First-principles data

Calculations on orthorhombic Co$_{2}$TaB$_{2}$ (No. 36) with DFT (r2SCAN) yield a mean Bader basin volume (Ta) of 11.7 Å³, a mean Bader basin volume (Co) of 10.0 Å³ and a mean Bader basin volume (B) of 8.0 Å³.

Calculations on orthorhombic Al$_{4}$Rh$_{2}$LaCa (No. 38) with DFT (r2SCAN) yield an interband ε2 (3 eV) of 14 and an interband ε2 (5 eV) of 5.7.

Calculations on trigonal VTa$_{2}$Sr$_{3}$O$_{9}$ (No. 164) with r2SCAN+U yield a field gradient Vzz (Ta) of 2.18 ×10²¹ V/m², a field gradient's asymmetry (Ta) of 0.04, a quadrupole coupling size (Ta) of 167 MHz, a highest NQR line (Ta) of 35.8 MHz, a field gradient Vzz (V) of 0.127 ×10²¹ V/m² and a field gradient's asymmetry (V) of 0.55.

Calculations on Nb4Ni2In5 (P2/m) with DFT (r2SCAN) yield a mean Bader basin volume (Nb) of 16.6 Å³, a mean Bader basin volume (Ni) of 14.1 Å³ and a mean Bader basin volume (In) of 21.3 Å³.

Calculations on monoclinic CaSb$_{2}$F$_{12}$ (No. 5) with r2SCAN+rVV10 yield an elastic constant (C11) of 29.3 GPa, an elastic constant (C12) of 11.2 GPa, an elastic constant (C13) of 13.7 GPa, an elastic constant (C22) of 29.5 GPa, an elastic constant (C23) of 11.4 GPa and an elastic constant (C33) of 44.6 GPa.

Calculations on double perovskite NbYSr$_{2}$O$_{6}$ with DFT (r2SCAN) yield a mean electron effective mass of 1.00 electron masses.

Calculations on TaNb6Ir (Pm-3) with DFT (r2SCAN) yield a colour CIELAB (L*) of 84, a colour CIELAB (a*) of -1, a colour CIELAB (b*) of 2 and a colour CIELAB (C*) of 2.

With r2SCAN with spin–orbit coupling, we obtain for orthorhombic PtRb$_{2}$S$_{2}$ (No. 36) a valence spin splitting of 7 meV, a valence spin splitting coefficient α of 0.08 eV Å and a conduction spin splitting of 9 meV.

With r2SCAN+U, we obtain for monoclinic FeRb$_{2}$P$_{2}$O$_{6}$ (No. 12) a mean electron effective mass of 14.00 electron masses.

Calculations on orthorhombic In$_{2}$Zr (No. 62) with DFT (r2SCAN) yield a resistivity times mean free path along worst axis of 27.9 ×10⁻¹⁶ Ω m².

With DFT (r2SCAN), we obtain for orthorhombic YbSeO$_{4}$ (No. 63) a width of hyperbolic range of 0.05 eV and a mean interband ε2 from 800 to 2500 nm of 5.0.

Calculations on IrTe6Br3 (R-3c) with DFT (r2SCAN) yield a r2SCAN gap without the coupling of 1.30 eV.